Computed values

r2SCAN+D3(BJ)-ATM gives the (010) surface of Ti3Mo5 (C2/m) (11.2 Å film) a surface energy of 2.77 J/m2. r2SCAN+rVV10 predicts that the neutral V_{Hf} defect in AlPt2Hf2Sb (Fdd2) (24-atom cell, from the pure elements) (remark: doubtful: it includes the strain energy of another functional's geometry) has a formation energy of 4.68 eV. BEEF-vdW predicts that a neutral Se vacancy (site 1 of 4) in HfZr2TaSe8 (C2/m) (24-atom cell, from the pure elements) (remark: doubtful: it includes the strain energy of another functional's geometry) has a formation energy of 3.45 eV. HSE06 gives the neutral V_{Si} defect (5-fold site) in Pt4La2GeSi3 (P-4m2) (30-atom cell) a density of states within about 0.4 eV of the Fermi level of 0.393 states/eV per atom.